Relaxed structures from a DFT study of the aqueous cleavage of the In-O bond of [In(OH)3-OSi(OH)3]⁻ (a cluster model of a silicate of In) by water; 3 further explicit waters, hydrolysis

They can include metastable forms and fragments. Learned potentials proposed many of the starting structures.

The products' complex (14 H, 1 In, 11 O and 1 Si atoms, charge -1, singlet), relaxed in B3LYP-D4 in a continuum of water:
27
pbc="F F F"
O -2.389 0.717 -2.29
Si -3.313 0.189 -1.048
O -4.899 0.332 -1.467
O -3.161 1.133 0.276
O -2.992 -1.382 -0.717
In 0.669 -0.045 0.084
O 0.15 0.336 -1.96
O 2.289 1.334 0.217
O -0.733 1.17 1.157
O 3.815 0.384 2.099
O 2.392 -1.583 -0.616
O 1.438 -0.879 2.172
O -0.559 -1.78 0.06
H -1.381 0.583 -2.192
H -5.202 -0.151 -2.249
H -2.212 1.19 0.65
H 0.639 1.111 -2.274
H 2.701 1.439 -0.654
H -2.043 -1.578 -0.399
H 3.974 1.076 2.758
H 3.323 0.839 1.339
H 2.08 -2.168 -1.325
H 3.153 -1.112 -0.993
H -0.391 2.075 1.218
H 2.33 -0.47 2.339
H 0.865 -0.554 2.884
H -0.54 -2.205 0.929

The reactants' complex (14 H, 1 In, 11 O and 1 Si atoms, charge -1, singlet), relaxed in B3LYP-D4 in a continuum of water:
27
pbc="F F F"
O 3.649 0.232 1.222
Si 2.213 -0.446 0.743
O 1.85 -1.378 2.054
O 2.507 -1.375 -0.583
O 1.056 0.63 0.433
In -0.487 0.44 -1.1
O -0.865 -1.583 2.285
O -0.161 2.288 -2.043
O -1.451 -1.241 -0.225
O -2.013 1.572 0.296
O -0.548 1.197 2.514
O -2.354 0.429 -2.602
O 0.695 -0.825 -2.384
H 4.165 0.675 0.533
H 0.884 -1.54 2.198
H -2.123 0.753 -3.488
H -1.135 -1.499 1.308
H 0.667 2.656 -1.701
H -1.178 -2.031 -0.715
H -1.329 -2.356 2.637
H -2.028 2.514 0.064
H -0.805 0.274 2.717
H 0.158 1.062 1.822
H -1.605 1.528 1.205
H -2.692 -0.471 -2.741
H 1.067 -0.294 -3.103
H 1.86 -1.212 -1.347
